* hexagonal zirconium molybdenum sulfide (ZrMoS4) (P-6m2): LDA (VWN) density of states within about 0.4 eV of the Fermi energy 0.211 states/eV per atom
* Mn3ZnF8 (P2/m): GGA-PBEsol total magnetic moment per atom 1.25 μB per atom
* (11-20) A-type La2O3 surface, t_film = 9.8 Å: GGA-PBEsol IP 3.91 eV
* orthorhombic tantalum tungsten sulfide (TaWS4) (Pmma): PBE+rVV10L (remark: doubtful: it includes the strain energy of another functional's geometry) formation energy -0.99 eV/atom